DFT results

We ran DFT-PBEsol on rhodium zinc germanide (Rh2ZnGe) (P4/mmm) (remark: without LO-TO splitting) and found that its highest zone-center phonon frequency is 235 cm-1. When intermetallic Li3TbBi2 (P-3m1) is calculated with PET-OMat-S (machine-learned potential) (remark: without LO-TO splitting), the highest zone-center phonon frequency is 357 cm-1. When intermetallic RuCu8 (I4/mmm) (external pressure of 6 GPa) is calculated with DFT-PBEsol (remark: without LO-TO splitting), the highest zone-center phonon frequency is 257 cm-1. When intermetallic Ti2Co3Cu (R-3m) is calculated with SevenNet-l3i5 (machine-learned potential) (remark: without LO-TO splitting), the highest zone-center phonon frequency is 366 cm-1. We ran DFT-HSE06 on ordered MgSe0.8Te0.2 (R3m) (remark: without LO-TO splitting) and found that its highest zone-center phonon frequency is 331 cm-1. When Al7As3Sb4 (R3m) is calculated with PET-MAD-S 1.6+D3(BJ) (machine-learned potential) (remark: without LO-TO splitting), the highest zone-center phonon frequency is 376 cm-1. When MgAu2Sn (P4/mmm) is calculated with HISS (remark: without LO-TO splitting), the highest zone-center phonon frequency is 217 cm-1. When calcium palladium oxide (CaPdO3) (P63mc) is calculated with DFT-PBEsol (remark: without LO-TO splitting), the highest zone-center phonon frequency is 653 cm-1.